DFT results

* lone Mg ad-atom on Ru(10-10): transition-state theory on PBEsol (remark: the same calculation in r2SCAN+rVV10 missed its lab check on barriers) hopping rate per path in the second easiest direction at 25 °C 0.40 s⁻¹, hopping rate per path in the second easiest direction at 100 °C 160 s⁻¹, hopping rate per path in the second easiest direction at 250 °C 150000 s⁻¹, hopping rate per path in the second easiest direction at 400 °C 6.5e+06 s⁻¹